DFT results

| compound | case | method | remark | mixing energy relative to isostructural SrFI and BaFI sheets [meV atom⁻¹] |
|---|---|---|---|---|
| BaF<sub>4</sub>I<sub>4</sub>Sr<sub>3</sub> | 2D form | PBE+D3(BJ) | doubtful: it includes the strain energy of another functional's geometry | 9.503 |